First-principles data

With r²SCAN+rVV10, we obtain for Sn4SiGe3Se12 (P1, No. 1) a formation energy from the elements of -0.39 eV/atom.
With DFT (r2SCAN), we obtain for Cs2MoOI5 (I4mm, No. 107) (remark: not the ground state) a cell volume per atom of 43.1 A^3/atom.